Calculated properties

| formula | system | theory | remark | log rate (base 10, s⁻¹ per free site) with the gas at 1 Torr as the initial state, at 400 °C | log rate (base 10, s⁻¹ per free site) with the gas at 1 Torr as the initial state, at 600 °C | log rate (base 10, s⁻¹ per free site) with the gas at 1 Torr as the initial state, at 800 °C | log rate (base 10, s⁻¹ per free site) with the gas at 1 Torr as the initial state, at 1000 °C | log10 of the surface reaction rate constant in s⁻¹, starting from the adsorbed state, at 400 °C | log10 of the surface reaction rate constant in s⁻¹, starting from the adsorbed state, at 600 °C |
|---|---|---|---|---|---|---|---|---|---|
| otherwise H-covered Si(111) | reaction Ge2H6(g) → Ge2H5* + H* (dissociative adsorption) at two neighbouring top atoms (bare Si and bare Si), 1.15 nm² cell | transition-state theory on HSE06-D3(BJ)//r2SCAN+rVV10 | r2SCAN+rVV10 missed its lab check on barriers | 4.3 | 3.7 | 3.4 | 3.2 | 11.4 | 11.6 |